Simulation summary

tetragonal silver fluoride (AgF) (space group I4/mmm), on the lattice of HgF
functional: rVV10
lowest optical phonon frequency at Γ (imaginary shown as negative): 36.49 cm^-1

cubic Sr2LuPO6 (space group Fm-3m)
functional: PBEsol
lowest optical phonon frequency at Γ (imaginary shown as negative): 51.64 cm^-1
average high-frequency dielectric constant: 4.157
zero-frequency electronic refractive index (directional average): 2.039
birefringence Δn (ne − no): 0.000

hexagonal potassium aluminate (KAlO2) (space group P6_3/mmc)
functional: LDA
lowest optical phonon frequency at Γ (imaginary shown as negative): 99.98 cm^-1
average high-frequency dielectric constant: 3.280
zero-frequency electronic refractive index (directional average): 1.811
birefringence Δn (ne − no): 0.028
expt.: KAlO2 (cubic, Fd-3m): refractive index 1.603 (single crystal, at 589 nm)

Mo2WRu3Ni6 (space group C2/m), -2.4% biaxial strain in the (001) plane
functional: r²SCAN
lowest optical phonon frequency at Γ (imaginary shown as negative): 91.27 cm^-1